Computed values

Task: estimate the r2SCAN+rVV10 result for yttrium and tantalum co-doped tetragonal-phase ZrO2 (P42/nmc), at 6.25% and 6.25% of cation sites, respectively (epitaxial constraint: polar phase (001), biaxial strain 0%, orientation of lowest energy for this phase, 1 SQS, Zr28Y2Ta2O64) (remark: this method missed its lab check).
Answer: one third of the trace of the static dielectric tensor at fixed strain 57.7, static relative permittivity perpendicular to the film plane, strain held fixed, 4-fold axis lying in the plane 86.5, lowest principal low-frequency permittivity at constant strain, electronic plus ionic 19.6, intermediate principal static κ at fixed strain 66.8 and highest principal static relative permittivity at constant strain 86.7

Q: What does DFT (r2SCAN) give for polar orthorhombic ZrO2 (space group Pca2_1) with 6.25% of the cations replaced by Gd and 3.12% of the anions replaced by F (0 GPa, one Zr30Gd2O62F2 quasirandom supercell, lowest of the unconstrained ferroelectric switching paths found, 32 formula units) (remark: not checked against measurements)?
A: The polarization switching barrier is 34.8 meV per formula unit.

Task: estimate the DFT (r2SCAN) result for Si on Lu's site paired with one Lu vacancy in LuSi (space group Cmcm) (remark: this method missed its lab check on diffusion in compounds; its lowest form is 2 × Lu vacancy plus Si interstitial; a lower path may exist).
Answer: migration barrier along the a axis 1.72 eV, E_a for diffusion ∥ a, including the formation energy, stoichiometric material at 300 °C 6.48 eV, diffusion barrier along [100] with the lowest metastable state along the pathway as the energy zero 1.58 eV, activated-state energy for defect transport in the a direction, measured from the unreconstructed structure 1.67 eV, migration barrier along b 2.03 eV and activation energy for diffusion along b (formation + migration), stoichiometric crystal at 300 °C 6.79 eV

Q: What does transition-state theory on r2SCAN+rVV10 give for a single molybdenum adatom on molybdenum (110) with magnesium on a quarter of the top-layer lattice sites (remark: not checked against measurements; the added element's arrangement is assumed)?
A: The single-path hopping rate in the most favourable direction at 25 °C is 2.1e-17 s⁻¹, the single-path hopping rate in the most favourable direction at 100 °C is 2e-11 s⁻¹, the single-path hopping rate in the most favourable direction at 250 °C is 0.00014 s⁻¹ and the single-path hopping rate in the most favourable direction at 400 °C is 0.83 s⁻¹.

Q: What does HSE06 on r2SCAN+rVV10 geometries give for Hf0.75Zr0.25O2 with the antipolar Pbca structure (fully relaxed, single Hf24Zr8O64 SQS)?
A: The computed band gap E_g is 5.77 eV.

Q: What does ωB97X-D3(BJ) give for the post-reaction complex of the gas-phase protolysis Co(CH2CHCH2)(CO)3 + CH3OH → Co(CH3O)(CO)3 + CH3CHCH2 (spin multiplicity 1)?
A: The H-C bond distance (bond that forms during the reaction) is 1.10 Å and the bond order (Mayer) of the H–C bond formed on going from reactants to products is 0.96.

Task: estimate the transition-state theory on rev-vdW-DF2//r2SCAN+rVV10 result for SiH3(NSi2H6) adsorbed on a full inhibitor layer of (dimethylamino)trimethylsilane (bound by SiMe3(NMe2) → SiC5H14N* + ½ H2; 2.0 per nm²), less one molecule per cell, on bare W(110) (1.48 nm² cell) (remark: not checked against measurements; with estimated vibrations).
Answer: Arrhenius parameter E_a of molecular desorption at 250 °C 6.12 eV, log10 of the first-order rate constant for molecular desorption in s⁻¹ at 150 °C -51.3, log10 of the first-order rate constant for molecular desorption in s⁻¹ at 250 °C -37.4 and log10 of the first-order rate constant for molecular desorption in s⁻¹ at 350 °C -27.9

Q: What does r2SCAN+rVV10//rev-vdW-DF2 give for CH3OH on the Co/Si-terminated (110) surface of CoSi2 (remark: the same calculation in rev-vdW-DF2 missed its lab check on binding energies)?
A: The harmonic-oscillator adsorption free energy at 10 Pa, 200 °C is 0.41 eV, the harmonic-oscillator adsorption free energy at 10 Pa, 300 °C is 0.64 eV and the harmonic-oscillator adsorption free energy at 10 Pa, 400 °C is 0.88 eV.

Q: What does DFT (r2SCAN) give for chlorine segregated at the Mo(110)∥Ru(0001) coincidence interface (substituting on the most open Mo site, one solute atom per 1.05 nm², matched at 15:16 surface cells, rotated by 24.7°, Ru strained by 3% and 0.9%) (remark: not checked against measurements; an idealized interface, with no sites tried inside the Ru)?
A: The E_seg vs. substitutional solute in bulk Mo (E_seg < 0: segregation favored) is -1.21 eV.

Task: estimate the DFT (r2SCAN) result for Cu substituting for Al at the (101)[010] symmetric tilt grain boundary in θ-CuAl2 (boundary loaded with 1.08 solute atoms per nm²) (remark: a lower structure of the clean boundary exists).
Answer: closest Cu-Cu approach 2.48 Å, nearest-neighbour Cu–Al spacing (minimum) 2.48 Å and expansion normal to the boundary relative to the clean boundary -0.04 Å

Q: What does LAK on r2SCAN geometries give for an O atom (bonded to 1 In, 2 Ga and 1 Zn; 2.70 Å from the defect) at an O vacancy holding one H (charge +1; as H on metal; the missing O was bonded to 3 In; nearest metals In at 1.9 Å, In at 2.2 Å, In at 2.3 Å, Ga at 2.9 Å and Ga at 3.5 Å) in amorphous InGaZnO4 (cooled at 3 K/ps) (remark: such values missed their lab check; a learned potential made the glass)?
A: The ¹⁷O C_Q is 4.67 MHz.

Task: estimate the DFT (r2SCAN) result for Ti→Ru substitution (Ti in place of Ru) at the Σ3 (111)[1-10] symmetric tilt GB in CsCl-structure RuAl (most favorable segregation site, 1 solute per 0.62 nm²).
Answer: nearest Ru neighbour distance from the Ti solute 2.26 Å, nearest Al neighbour distance from the Ti solute 2.64 Å, Ti solute charge from Bader analysis 1.18 e, magnetic moment of the Ti solute (Hirshfeld) 0.00 μ_B and titanium solute atomic volume from Voronoi analysis 14.1 Å^3

Q: What does HSE06 on r2SCAN geometries give for a Ga atom (bonded to 4 O; 2.68 Å from the defect) at an O vacancy (charge +2; the missing O was bonded to 1 In, 1 Ga and 1 Zn; nearest metals Ga at 2.3 Å, Zn at 2.4 Å, In at 2.5 Å, Ga at 2.7 Å and Zn at 3.2 Å) in amorphous In-Ga-Zn oxide (In:Ga:Zn = 1:3:6) (remark: such values missed their lab check; a learned potential made the glass; the sign means little, as η is near 1)?
A: The gallium-71 quadrupolar coupling C_Q is 13.6 MHz.

Q: What does r2SCAN on r2SCAN+rVV10 geometries give for a C atom (bonded to H, N and C; one of 2 alike) of gaseous pyrrole (isolated molecule)?
A: The Bader atomic charge q(C) in the electronic ground state is 0.35 e and the Bader charge on C in the core-hole state, including the charge of the hole is -0.74 e.

Q: What does hybrid DFT (HSE06) give for interstitial C near SiO2 on the (0001) and (000-1) faces of 4H-SiC (Δz = 4.2 Å into 4H-SiC from interface 1 (SiO2 on the (0001) Si face), bonded to 1 C + 2 Si when q = +2 and to 1 C + 3 Si when q = -2) (remark: one site in one model)?
A: The total spin moment in charge state +2 is 0.00 μ_B, the d(C–C), shortest bond of the C atom, q = +2 is 1.253 Å and the atomic charge of C in the intrinsic atomic orbital basis, charge state +2 is -0.26 e.

Q: What does transition-state theory on r2SCAN+rVV10 give for the reaction O-H* + InMe3 → O-InMe2* + CH4 (first ligand exchange) on hydroxylated monoclinic HfO2(001), with 7.6 bridging OH per nm² (cell area 1.06 nm²) (remark: this method missed its lab check on barriers)?
A: The log10 of the first-order rate constant in s⁻¹ for barrier crossing from the adsorbed state at 100 °C is 7.9, the log10 of the first-order rate constant in s⁻¹ for barrier crossing from the adsorbed state at 200 °C is 9.0, the log10 of the first-order rate constant in s⁻¹ for barrier crossing from the adsorbed state at 300 °C is 9.7 and the log10 of the first-order rate constant in s⁻¹ for barrier crossing from the adsorbed state at 400 °C is 10.2.